tetragonal CsO2 [I4/mmm], -1% biaxial strain in the (001) plane | r²SCAN (remark: doubtful) | distance from oxygen to the closest atom in its first coordination shell: 1.328 Å | distance from O to its farthest first-shell neighbor: 1.328 Å
rubidium hydroxide [P2$_1$/m], +1.5% (010) biaxial strain | GGA-PBEsol (remark: doubtful) | distance from oxygen to the closest atom in its first coordination shell: 0.976 Å | distance from O to its farthest first-shell neighbor: 0.976 Å
monoclinic titanium monoxide [C2/m] | GGA-PBE | distance from oxygen to the closest atom in its first coordination shell: 1.994 Å | distance from O to its farthest first-shell neighbor: 2.148 Å
tetragonal perovskite barium titanate | r²SCAN (remark: doubtful) | distance from oxygen to the closest atom in its first coordination shell: 1.822 Å
ordered W$_{0.5}$Mo$_{0.5}$O$_3$ [Pm] | rVV10 | distance from oxygen to the closest atom in its first coordination shell: 1.686 Å | distance from O to its farthest first-shell neighbor: 1.970 Å
ZrWO5 [Pm] | GGA-PBEsol | distance from oxygen to the closest atom in its first coordination shell: 1.779 Å | distance from O to its farthest first-shell neighbor: 2.155 Å
Li$_4$RuIrO$_6$ [C2] | GGA-PBE | distance from oxygen to the closest atom in its first coordination shell: 2.014 Å | distance from O to its farthest first-shell neighbor: 2.185 Å
HfNbTi$_2$O$_8$ [Cm] | GGA-PBEsol | distance from oxygen to the closest atom in its first coordination shell: 1.797 Å | distance from O to its farthest first-shell neighbor: 2.292 Å
szomolnokite (H$_2$FeSO$_5$) | r²SCAN (remark: not the ground state) | distance from oxygen to the closest atom in its first coordination shell: 0.986 Å | distance from O to its farthest first-shell neighbor: 1.765 Å
ordered Hf$_{0.75}$Zr$_{0.25}$O$_2$ [P$\bar{4}$2m], +1% (001) biaxial strain | GGA-PBEsol (remark: doubtful) | distance from oxygen to the closest atom in its first coordination shell: 2.055 Å
Y$_2$TaNbO$_8$ [P2] | GGA-PBE | distance from oxygen to the closest atom in its first coordination shell: 1.863 Å | distance from O to its farthest first-shell neighbor: 1.991 Å
zinc pyroarsenate [C2/m] | GGA-PBE | distance from oxygen to the closest atom in its first coordination shell: 1.709 Å | distance from O to its farthest first-shell neighbor: 1.746 Å
β-gallium oxide | GGA-PBEsol | distance from oxygen to the closest atom in its first coordination shell: 1.839 Å | distance from O to its farthest first-shell neighbor: 2.080 Å
Ba$_2$CaB$_2$O$_6$ [C2/m] | GGA-PBEsol | distance from oxygen to the closest atom in its first coordination shell: 1.386 Å | distance from O to its farthest first-shell neighbor: 1.393 Å
Sc2InAl3Mg3O12 [Cm] | r²SCAN | distance from oxygen to the closest atom in its first coordination shell: 1.846 Å | distance from O to its farthest first-shell neighbor: 2.187 Å
B-niobium pentoxide [C2/c] | GGA-PBEsol | distance from oxygen to the closest atom in its first coordination shell: 1.806 Å | distance from O to its farthest first-shell neighbor: 2.197 Å
AgH$_4$GaO$_4$ [P2/m] | PBE+D3(BJ) | distance from oxygen to the closest atom in its first coordination shell: 0.972 Å | distance from O to its farthest first-shell neighbor: 0.978 Å
silica [C2/c] | GGA-PBE | distance from oxygen to the closest atom in its first coordination shell: 1.625 Å | distance from O to its farthest first-shell neighbor: 1.637 Å
InCuO [C2/c] | r²SCAN | distance from oxygen to the closest atom in its first coordination shell: 1.815 Å | distance from O to its farthest first-shell neighbor: 1.819 Å
ordered Ge$_{0.5}$Si$_{0.5}$O$_2$ [C2] | GGA-PBE | distance from oxygen to the closest atom in its first coordination shell: 1.622 Å | distance from O to its farthest first-shell neighbor: 1.769 Å
Li$_4$InVO$_6$ [Cm] | GGA-PBEsol | distance from oxygen to the closest atom in its first coordination shell: 1.697 Å | distance from O to its farthest first-shell neighbor: 1.965 Å
ordered Hf$_{0.25}$Ti$_{0.75}$O$_2$ [P2] | r²SCAN | distance from oxygen to the closest atom in its first coordination shell: 1.871 Å | distance from O to its farthest first-shell neighbor: 2.152 Å
ordered Al$_{0.5}$Ga$_{1.5}$O$_3$ [Cm] | GGA-PBEsol | distance from oxygen to the closest atom in its first coordination shell: 1.835 Å | distance from O to its farthest first-shell neighbor: 2.067 Å